DFT results

At the r2SCAN+rVV10//rev-vdW-DF2 level, conversion of surface-bound cyclo[CCHCHCHCH] to cyclo[CCCHCHCH] by O adatoms, with OH* as co-product, on Mo(111) (remark: not checked against measurements) shows a ΔrE for separately adsorbed species of -0.20 eV.